* 6-atom Cu cluster on bare β-Mo2N(001), unreacted with the surface: PBEsol (remark: the same calculation in r2SCAN+rVV10 missed its lab check; the heaped form may be barely stable, or a saddle; the flat form isn't level) energy of the heaped or upright form less the flat-lying form 1.64 eV
* a 4-atom Cu cluster on TiN(111), with a full layer of O in the places of the next N, unreacted with the surface: RPBE (remark: the same calculation in r2SCAN+rVV10 missed its lab check; an idealized termination) energy of the heaped or upright form less the flat-lying form -0.68 eV